Calculated properties

ordered SrZr₀.₅Ti₀.₅O₃ (space group P4/mcc, tetragonal) by DFT-PBEsol → ΔE relative to the I4/m configuration 12.57 meV atom⁻¹
Sr2HfSnO6 (space group P4/mbm) by DFT-PBE (remark: doubtful: it includes the strain energy of another functional's geometry) → ΔE relative to the I4/m configuration 6.786 meV atom⁻¹